According to optB86b-vdW, H3ILiN (Cmc21, #36) has a density of 2.61 g/cm³ and an energy above competing phases of -55 meV/atom.